HSE06 on r2SCAN geometries (VASP) predicts that titanium substituting for silicon at a double Shockley-type stacking fault on (0001), (6,2) in Zhdanov notation, in hexagonal SiC (P6<sub>3</sub>mc, no. 186) (4H structure, Zhdanov indices listed towards the silicon face, 0 charge state, its cubic site in the unfaulted crystal taken as zero) (remark: not checked against measurements) has a site energy at 0.9 Å from the fault center toward the anion face (cubic stacking) of 0.083 eV, a segregation energy in a cubic-stacked layer 1.6 Å from the fault centre towards the cation face of 0.082 eV and a segregation energy in a cubic-stacked layer 4.1 Å from the fault centre towards the cation face of 0.078 eV.
PBEsol on rescaled r2SCAN geometries (VASP) gives P solute atom at an As lattice site, coherent TB on (111), in cubic GaAs (F-43m, no. 216) (rotational twin, q = 0, referenced to the corresponding bulk site) (remark: not checked against measurements) a relative energy of the site with local hexagonal stacking 1.2 Å from the fault midplane on the cation-face side of 0.006 eV, a site energy at 2.1 Å from the fault center toward the anion face (cubic stacking) of -0.001 eV and a segregation energy in a cubic-stacked layer 4.5 Å from the fault centre towards the cation face of -0.001 eV.
r2SCAN (VASP) predicts that a substitutional gallium atom occupying the germanium site at the (0001) stacking fault of type I3 (T2) in hexagonal Ge (P6<sub>3</sub>/mmc, no. 194) (defect charge -1, its bulk site taken as zero) (remark: not checked against measurements) has a site energy at 1.2 Å from the fault center (hexagonal stacking) of -0.008 eV, a segregation energy in a cubic-stacked layer 2.1 Å from the fault centre of -0.004 eV, a segregation energy in a cubic-stacked layer 4.5 Å from the fault centre of -0.004 eV, a site energy at 5.3 Å from the fault center (hexagonal stacking) of -0.010 eV and a site energy at 11.1 Å from the fault center (hexagonal stacking) of -0.002 eV.
HSE06 on r2SCAN geometries (VASP) gives a substitutional scandium atom occupying the silicon site at the (0001) stacking fault of type I3 (T2) in hexagonal Si (P6<sub>3</sub>/mmc, no. 194) (defect charge -1, its bulk site taken as zero) (remark: not checked against measurements; a lower structure may be missing) a site energy at 1.2 Å from the fault center (hexagonal stacking) of 0.110 eV and a segregation energy in a cubic-stacked layer 2.0 Å from the fault centre of 0.135 eV.